{"compound": "interstitial oxygen in amorphous InGaZnO₄ quenched at 3 K/ps", "system": "at a site where it rests at charge 0 as a peroxide ion, with O bonded to Ga at 2.04 Å, Zn at 2.13 Å, In at 2.27 Å, and O bonded to In at 2.16 Å, In at 2.20 Å, Fermi level at the conduction band minimum, against ½O2", "method": "DD-PBE0", "remark": "a learned potential made the glass; not checked against measurements, and a related check on crystals missed; one site in one model", "defect formation energy E^f[X^q] for q = -2 [eV]": -1.69}
{"compound": "Co(CO)3 adsorbed on Co/Si-terminated CoSi(100)", "method": "RPBE//rev-vdW-DF2", "remark": "the same calculation in rev-vdW-DF2 missed its lab check; some starts fell apart, so it may be short-lived", "energy of formation from Co(s), CH₄(g), H₂O(g) and H₂(g) [eV]": 4.62}
{"compound": "CF adsorbed on Cu(111)", "method": "r2SCAN+rVV10//rev-vdW-DF2", "remark": "the same calculation in rev-vdW-DF2 missed its lab check", "formation energy (gas-phase references: CH₄, HF, H₂) [eV]": 3.12}
{"compound": "H adatom on Ir(111) precovered with 7.8 CO per nm²", "system": "1.03 nm² cell", "method": "optB88-vdW//rev-vdW-DF2", "remark": "the same calculation in rev-vdW-DF2 missed its lab check on clean surfaces", "reaction energy of formation from gaseous H₂ [eV]": -0.35, "coverage-induced change in adsorption energy from the clean surface (positive if weaker) [eV]": 0.12}